diamond-cubic Ge, substitutional Bi paired with substitutional C (Bi(Ge)–C(Ge)), at the measured lattice, charge 0, spin 1/2, about C3v symmetry, nucleus: Ge with 4 Ge at 2.45 Å, 8.37 Å from the atom with the most spin, mean of 3 alike by PBEsol on HSE06 geometries (remark: the isotropic part lacks core polarization) → ⁷³Ge Fermi contact hyperfine interaction -12.5 MHz, uniaxial part (A∥ − A_iso)/2 of the Ge-73 hyperfine tensor -0.45 MHz
rutile GeO2, Ge-site As paired with Ge-site Si (As(Ge)–Si(Ge)), charge 0, spin 1/2, about C2v symmetry, nucleus: Ge with 6 O at 1.87 to 1.92 Å, 2.93 Å from the atom with the most spin by HSE (remark: this charge is never the stable one; the isotropic part lacks core polarization) → ⁷³Ge Fermi contact hyperfine interaction -21.6 MHz, uniaxial part (A∥ − A_iso)/2 of the Ge-73 hyperfine tensor 0.04 MHz
zinc blende Si0.5Ge0.5, Si-site Ni (Ni(Si)), an ordered alloy, charge -2, spin 1, about C3v symmetry, nucleus: Ge with 1 Ni at 2.33 Å and 3 Si at 2.39 to 2.41 Å, 2.33 Å from the atom with the most spin, mean of 3 alike by PBEsol on HSE06 geometries (remark: not a gapped ground state in this method; the isotropic part lacks core polarization) → ⁷³Ge Fermi contact hyperfine interaction -32.8 MHz, uniaxial part (A∥ − A_iso)/2 of the Ge-73 hyperfine tensor -3.03 MHz